Simulation summary

crystal, space group, method, remark, result
MgCo4Ge, P-6m2, SevenNet-l3i5 (machine-learned potential), -, V/N 12.0 Å³/atom
HgCd2Cl6, Immm, PBEsol, -, theoretical E_gap 1.73 eV
Sn3NiEu5, P63/mcm, PBE+U, -, highest spin moment of any atom 6.750 μ_B
Ga2CS, P3m1, PBE, without LO-TO splitting, highest optical phonon frequency at Γ 618 cm^-1